{"formula": "LiAsBr4", "sg": "C2/m", "xc": "DFT (LDA)", "computed band-gap energy [eV]": 1.79}
{"formula": "InGa3SeS3", "sg": "P3m1", "case": "-3% uniaxial strain along [0001]", "xc": "optB88-vdW", "computed band-gap energy [eV]": 0.57}
{"formula": "GeSi₇C₈", "sg": "#156", "case": "+1.5% [0001] uniaxial strain, lateral dimensions fixed", "xc": "HSE06@PBE", "computed band-gap energy [eV]": 2.83}
{"formula": "Cu₅Na₃O₄", "sg": "#8", "case": "-2.4% (001) biaxial strain, out-of-plane dimension fixed", "xc": "HSEsol", "computed band-gap energy [eV]": 2.30}